Computed values

rutile GeO2, As-vacancy pair (As_Ge–V_O), charge 0, spin 1/2, about Cs symmetry, nucleus: Ge with 5 O at 1.87 to 1.96 Å, with the most spin
functional: r²SCAN on HSE06 geometries
remark: this charge is never the stable one
⁷³Ge quadrupolar coupling constant: 27.3 MHz
atomic spin population (Voronoi partitioning): 0.387 electrons